Simulation summary

* TiTaCN (R3m): DFT (r2SCAN) density of states within about 0.4 eV of the Fermi energy 0.316 states/eV per atom
* Sb2Te3 (R-3m), neutral Sb-on-Te antisite (6-fold site), 35-atom cell, Te-rich: PBE+D3(BJ) (remark: doubtful) E<sub>f</sub> 0.9 eV
* In8Se4Te3S, sheet: PET-OMat-S (machine-learned potential) heat of formation -0.5 eV per atom
* chalcopyrite ZnSiAs2 (I-42d), neutral Li interstitial, 32-atom cell, from the pure elements: DFT-PBEsol E<sub>f</sub> 0.4 eV
* CSi (R3m), neutral vacant C site (Va<sub>C</sub>), under -1% of biaxial strain in the (111) plane, 54-atom cell: DFT-PBEsol (remark: doubtful: the moment doesn't fit the electron count, so bands are partly filled on this k-mesh) calculated largest energy gap near the Fermi level 1.250 eV, calculated highest occupied to lowest unoccupied eigenvalue gap 0.000 eV [experiment: undoped CSi (3C): band gap = 2.3 eV (indirect; same value listed for 0 K and room temperature)]
* indium aluminum nitride InAlN<sub>2</sub> (R3m), (11-20) surface, 6.6 Å film: DFT (r2SCAN) ionization potential (IP) 5.4 eV
* tetragonal GeO<sub>2</sub> (1 0 0), 6.6 Å film: DFT-PBEsol ionization potential (IP) 8.5 eV
* YAlO3, (11-20) film, about 11 Å thick: HSE06@PBE ionization potential (IP) 7.7 eV
* indium gallium telluride InGaTe<sub>2</sub> (I222): PET-MAD-S 1.6 (machine-learned potential) cell volume per atom 31 A^3/atom
* CdHgSSe (R3m), neutral Hg-on-Cd antisite (Hg<sub>Cd</sub>), 28-atom cell: HSEsol calculated largest energy gap near the Fermi level 0.576 eV, calculated highest occupied to lowest unoccupied eigenvalue gap 0.576 eV
* Hf2ZrS6 (R-3), sheet, 1 layer: PBE+D3(BJ) direction-averaged hole mass m<sub>h</sub> (harmonic mean) 0.255 mₑ
* yttrium nickel platinum antimonide Y<sub>4</sub>NiPt<sub>3</sub>Sb<sub>4</sub> (P-43m): r2SCAN+rVV10 polycrystalline longitudinal sound velocity 4.511 km s⁻¹, polycrystalline transverse sound velocity 2.496 km s⁻¹, Θ<sub>D</sub> (elastic) 291.5 K